When interstitial H near the interface of monoclinic HfO2(001) on amorphous SiO2 (0.9 Å into the amorphous SiO2 from interface 1, bonded to 1 O at charge +1, bonded to 1 Si at charge -1) is calculated with DFT-HSE06 (remark: one site in one model; one charge is only metastable; the H stays a proton, with its electrons on the stack's own atoms; this method missed its lab check; includes rebonding), the vertical 0→+1 transition level above the VBM of monoclinic HfO$_{2}$ is 1.54 eV, the E(q = +1, geometry of q = 0) − E(q = +1, relaxed geometry) is 4.37 eV and the 1D configuration coordinate offset ΔQ, charge states +1/0 is 13.6 amu^½ Å.